Simulation summary

* monoclinic LuO<sub>7</sub>Si<sub>2</sub>Y (C2, No. 5), constrained to the YLuGe<sub>2</sub>O<sub>7</sub> lattice: LDA calculated minimum vertical band gap 4.360 eV
* hexagonal AuCoO<sub>2</sub> (P6<sub>3</sub>/mmc, No. 194): LDA (remark: doubtful: the gap is so narrow that the bands may be crossed or inverted) calculated minimum vertical band gap 0.534 eV
* tetragonal Ge<sub>2</sub>O<sub>7</sub>Pb<sub>2</sub>Zn (P-42<sub>1</sub>m, No. 113): sX-LDA calculated minimum vertical band gap 3.284 eV
* triclinic C<sub>5</sub>H<sub>5</sub>NTe<sub>3</sub> (P-1, No. 2): LDA calculated minimum vertical band gap 0.425 eV
* monoclinic Hf<sub>2</sub>PtS<sub>2</sub>Se<sub>4</sub> (Cm, No. 8), under uniaxial strain of -2% in the [001] direction: r²SCAN+D3(BJ) calculated minimum vertical band gap 1.209 eV
* triclinic C<sub>6</sub>H<sub>7</sub>BrO<sub>3</sub> (P1, No. 1): TPSSh calculated minimum vertical band gap 5.847 eV
* monoclinic As<sub>2</sub>C<sub>2</sub>F<sub>12</sub>N<sub>2</sub>Te<sub>4</sub> (P2<sub>1</sub>/c, No. 14): HSE06+D3 calculated minimum vertical band gap 2.209 eV
* Ga4BAs2Sb3 (Imm2): r²SCAN calculated minimum vertical band gap 0.465 eV